Calculated properties

amorphous WO₃ with 4.1 OH/nm² (model of the native oxide on W), reaction RuO4 → RuO4 (which only trades O with the surface, and is left with no bond to it), 1.46 nm² slab cell, gas phase at 10 Pa; transition-state theory on r2SCAN+rVV10 (remark: this method missed its lab check on sticking probabilities; a product has no bond to the surface, and might desorb; one patch of a glass that a learned potential made; the product can fall back, so it assumes a further step that takes 1 s; the saddle covers only part of the step; the saddle may be that of another motion); log10 of the net rate per site in s⁻¹, ignoring competing reactions (150 °C): -6.8; log10 of the net rate per site in s⁻¹, ignoring competing reactions (250 °C): -6.8; log10 of the net rate per site in s⁻¹, ignoring competing reactions (350 °C): -7.5; log10 of the net rate per site in s⁻¹, ignoring competing reactions (450 °C): -8.1
the reaction Mo(CH2CHCH2)* → Mo* + CH2CHCH2* on Mo(321); RPBE//rev-vdW-DF2 (remark: this method puts whole depositions too far uphill); reaction energy (each species adsorbed separately): -0.09 eV
gaseous Zr(NMe2)3⁺, singlet, cation of: tris(dimethylamido)zirconium; ωB97X-D3(BJ); zero-point energy: 6.752 eV
bare Si(001)-2×1 capped with three atomic layers of Ge, reaction AsH3(g) → AsH2* + H* (dissociative adsorption) at the two atoms of one dimer (bare Ge and bare Ge), surface supercell of 2.36 nm²; rev-vdW-DF2//r2SCAN+rVV10 (remark: r2SCAN+rVV10 missed its lab check on barriers); activation barrier (from the adsorbed state): 0.79 eV; transition-state energy (relative to the separated reactants): 0.17 eV; reverse barrier: 1.53 eV
the aqueous equilibrium C2H4O2S ⇌ C2H3O2S⁻ + H⁺, ligand, in any protonation state: thioglycolate; ωB97M-V/C-PCM//B3LYP-D4 with no outer waters and a literature proton hydration energy (remark: the same calculation in ωB97M-V/SMD missed its lab check); pKa at 25 °C: 6.9
CH₃CCH₂/W(110) adsorption system; optB88-vdW//rev-vdW-DF2 (remark: the same calculation in rev-vdW-DF2 missed its lab check); formation energy (against CH4(g) and H2(g)): 1.20 eV
4H-SiC (P63mc), Au on Si's site, 4H polytype, hexagonal (h) Si site, neutral, 3 unpaired electrons, 1e20 defects/cm³; HSE06 (partly with r2SCAN force constants) + T-matrix and Boltzmann transport (remark: the same calculation in r2SCAN missed its lab check; leaves out scattering by the defect's spin or reorientation; from a small supercell, whose images affect the defect strongly); lattice thermal conductivity at 300 K (perpendicular to c): 148 W/(m K); lattice thermal conductivity at 300 K (along c): 130 W/(m K)
amorphous SiCN:H with a hydrogen content of 21 at.% (simulation cell Si₄₆N₃₂C₂₆H₂₈), one Kr atom, at the diffusion bottleneck of one supercell, ring containing 6 Si, 3 C and 3 N, centred 1.18 Å from the nearest atom of the undistorted network, closest approach Kr···H 2.02 Å; r2SCAN+rVV10 (remark: not checked against measurements; the glass is a bond-switching model); barrier to permeation (highest point of the easiest path through the glass, relative to the free gas): 5.88 eV; barrier to diffusion (highest point of the easiest path through the glass, relative to the lowest site): 6.03 eV; zero-point correction to the barrier to permeation: 0.03 eV
amorphous In-Ga-Zn oxide (In:Ga:Zn = 1:2:1), O atom (neighbours Ga at 1.83 Å (which has 5 O), Zn at 1.86 Å (4 O), Zn at 2.00 Å (5 O)), defect-free, quenched sample 4, 1 eV broadening, energy scale calibrated to ZnO's measured peak; r2SCAN with half a core hole (remark: not checked against measurements; a learned potential made the glass); peak cross-section of the O K-edge absorption (1st of 2 peaks): 1.29 Mb; peak cross-section of the O K-edge absorption (2nd of 2 peaks): 0.60 Mb
gas-phase reaction Si(NCO)4 + HF → SiF(NCO)3 + HNCO; PBE0-D3(BJ) (remark: not checked against measurements); reaction enthalpy at 298 K: -44.7 kJ/mol; reaction entropy at 298 K and 1 bar: 39 J/(mol K)
CoAl (#221), randomly distributed substitutional Co on Al sites, 12% Al-site defects, equivalent to 6.1 in every 100 lattice sites, spins initialized ferromagnetically; LDA on PBEsol geometries; mean size of an atom's magnetic moment: 0.19 μB; largest size of an atom's magnetic moment: 1.65 μB
S_Te in free-standing monolayer 2H-MoTe₂; r2SCAN+rVV10; most stable charge with Fermi level in mid gap: 0.00 e